Within r2SCAN+rVV10, C6H16Cl2N2O3 (P21) is found to have a density of states effective mass for electrons of 1.1 m_e, a Nc at 300 K of 2.9e+19 per cm³, an energy separation to the next conduction band of 0.64 eV, an effective hole mass of 8.1 m_e, a hole density-of-states effective mass of 9.2 m_e and an effective valence band density of states (300 K) of 7e+20 per cm³.